First-principles data

| formula | symmetry | system | functional | remark | result |
|---|---|---|---|---|---|
| trigonal lanthanum yttrium oxide | P3m1, trigonal | -3.6% biaxial (11-20) strain at constant perpendicular cell length | DFT (PBE) | - | E_strain 35.42 meV per atom; average in-plane stress (tensile positive) -10.95 GPa |
| trigonal GaAlAs2 | P3m1, trigonal | +0.75% biaxial strain parallel to (0001) | GFN1-xTB (tight binding) | - | E_strain 1.059 meV per atom; average in-plane stress (tensile positive) 0.975 GPa |
| tetragonal In3GaSe4 | I422, tetragonal | -2.4% biaxial strain parallel to (110) | DFT (PBEsol) | - | E_strain 7.145 meV per atom; average in-plane stress (tensile positive) -1.932 GPa |
| trigonal In2GaP3 | P3m1, trigonal | +1% biaxial strain parallel to (0001) | GFN1-xTB (tight binding) | - | E_strain 1.940 meV per atom; average in-plane stress (tensile positive) 1.232 GPa |
| Sb2Te3 | R-3m | +1% biaxial strain in the (0001) plane | PBE+D3(BJ) | - | E_strain 1.336 meV per atom; average in-plane stress (tensile positive) 0.686 GPa |
| orthorhombic GeSiO4 | Cmmm, orthorhombic | +2% biaxial (100) strain at constant perpendicular cell length | DFT (PBEsol) | - | E_strain 13.99 meV per atom; average in-plane stress (tensile positive) 13.00 GPa |
| IrPtSi2 | P21/m | -3.6% biaxial strain in the (001) plane, other dimensions held | PET-OMat-S (machine-learned potential) | - | E_strain 63.48 meV per atom; average in-plane stress (tensile positive) -20.58 GPa |
| tetragonal magnesium oxide | P4_2/mnm, tetragonal | uniaxial strain ∥ [001]: +2% | rigid-ion Morse (force field) | - | E_strain 1.013 meV per atom; longitudinal stress in uniaxial tension (+) or compression (−) 1.254 GPa |
| Si2GeSn | Pmm2 | +1% uniaxial strain along [001] | GFN1-xTB (tight binding) | - | E_strain 0.414 meV per atom; longitudinal stress in uniaxial tension (+) or compression (−) 0.557 GPa |
| orthorhombic MgZnO2 | Pmn2_1, orthorhombic | -1% biaxial strain parallel to (001) | PBE+D3(BJ) | - | E_strain 0.746 meV per atom; average in-plane stress (tensile positive) -0.976 GPa |
| trigonal calcium phosphide | P-3m1, trigonal | uniaxial strain ∥ [11-20]: +1% | PET-OMat-S (machine-learned potential) | doubtful: it relaxed to a cell whose proportions differ from the given one's by over 8% | E_strain 0.330 meV per atom; longitudinal stress in uniaxial tension (+) or compression (−) 0.410 GPa |
| corundum-type titanium(III) oxide | - | +3% biaxial strain parallel to (0001) | DFT (PBEsol) | - | E_strain 17.98 meV per atom; average in-plane stress (tensile positive) 9.577 GPa |
| Y2Se2HI | Pmm2 | +3% biaxial strain in the (010) plane, other dimensions held | DFT (PBEsol) | - | E_strain 10.98 meV per atom; average in-plane stress (tensile positive) 2.405 GPa |
| trigonal WMoS3Se | P3m1, trigonal | -4.5% biaxial strain parallel to (0001) | GFN1-xTB (tight binding) | doubtful: it relaxed to a cell whose proportions differ from the given one's by over 8% | E_strain 49.85 meV per atom; average in-plane stress (tensile positive) -10.89 GPa |
| trigonal K2As2SnS6 | P-3, trigonal | uniaxial strain ∥ [11-20]: -0.75% | DFT (PBE) | - | E_strain 0.251 meV per atom; longitudinal stress in uniaxial tension (+) or compression (−) -0.400 GPa |
| tetragonal Ba2RuTaO6 | P4/mmm, tetragonal | +1.2% biaxial strain parallel to (001) | SevenNet-0 (machine-learned potential) | - | E_strain 3.409 meV per atom; average in-plane stress (tensile positive) 3.212 GPa |